Computed values

According to MS-PBEl, intermetallic IrCoZnGa (space group F-43m, cubic) has a formation energy of -0.27 eV per atom.
At the r²SCAN level, IrRuGe (space group P-62m) shows a formation energy of 0.01 eV per atom.
At the r2SCAN+SOC level, NbTi2AlB (space group P4/mmm) shows a formation energy of -0.36 eV per atom.
According to HSE, CdGeN2 (space group R-3m, rhombohedral) (remark: doubtful: it includes the strain energy of another functional's geometry) has a formation energy of 0.86 eV per atom.
According to PET-OMat-S (machine-learned potential), intermetallic CaCu2 (space group Imma, orthorhombic) has a formation energy of -0.13 eV per atom.
At the optPBE-vdW level, intermetallic RhCu (space group Amm2, orthorhombic) shows a formation energy of 0.08 eV per atom.
At the GGA-PBEsol level, intermetallic Zr2RuZn2 (space group I4/mmm, tetragonal) shows a formation energy of -0.30 eV per atom.
At the MACE-MPA-0 (machine-learned potential) level, intermetallic Ti2PdAu3 (space group P4mm, tetragonal) shows a formation energy of -0.52 eV per atom.
According to rev-vdW-DF2, vanadium phosphide (VP) (space group Cmcm, orthorhombic) (remark: doubtful: it includes the strain energy of another functional's geometry) has a formation energy of -0.66 eV per atom. In experiments on VP (P63/mmc), the formation enthalpy is -255.2 kJ/mol (298 K).
According to r2SCAN+D3(BJ), KSnSe3 (space group P-1) has a formation energy of -0.76 eV per atom.
At the N12 level, Zn8S6SeTe (space group R3m) (remark: doubtful: it includes the strain energy of another functional's geometry) shows a formation energy of -0.67 eV per atom.
At the rSCAN level, Mg3ZnS2Te2 (space group Pmm2) (remark: doubtful: it includes the strain energy of another functional's geometry) shows a formation energy of -1.15 eV per atom.
According to GGA-PBEsol, WNbAs2P2 (space group Cm) has a formation energy of -0.47 eV per atom.
At the GGA-PBEsol level, Sn2GePb5 (space group Pm, monoclinic) shows a formation energy of 0.25 eV per atom.
At the WC level, lithium yttrium lutetium antimonide (Li6YLuSb4) (space group C2/m, monoclinic) (remark: doubtful: it includes the strain energy of another functional's geometry) shows a formation energy of -0.82 eV per atom.
According to MS0, barium titanium tantalum oxide (BaTiTa2O8) (space group P-3m1, trigonal) (remark: doubtful: it includes the strain energy of another functional's geometry) has a formation energy of -3.08 eV per atom.